Calculated properties

TiPtCu in I4mm / r²SCAN / shear modulus: 63 GPa / Young's modulus: 170 GPa
Pt5Ga3 in Pbam / PBE / shear modulus: 41.9 GPa / Young's modulus: 117 GPa
AgPbBr3 in R-3 / r2SCAN+rVV10 / shear modulus: 6 GPa / Young's modulus: 16 GPa
chalcopyrite lithium indium telluride / r2SCAN+rVV10 / shear modulus: 11.5 GPa / Young's modulus: 30 GPa
Mo2BaK2O8 in #166 / r2SCAN+rVV10 / shear modulus: 19 GPa / Young's modulus: 49 GPa
Al2Zn2La in #139 / r²SCAN / shear modulus: 54 GPa / Young's modulus: 134 GPa
scheelite-type yttrium orthovanadate / r²SCAN / shear modulus: 64 GPa / Young's modulus: 170 GPa [experiment: YVO4 (I41/amd): Young's modulus = 133 GPa]
LiC in #71 / r²SCAN / shear modulus: 30 GPa / Young's modulus: 73 GPa
OsTc2C in #187 / r²SCAN / shear modulus: 237 GPa / Young's modulus: 589 GPa
AuCuPd in #107 / r²SCAN / shear modulus: 40.5 GPa / Young's modulus: 113 GPa
IrReNb2 in #225 / r²SCAN / shear modulus: 45 GPa / Young's modulus: 127 GPa
ScSrF5 in #71 / r2SCAN+rVV10 / shear modulus: 25.6 GPa / Young's modulus: 68.2 GPa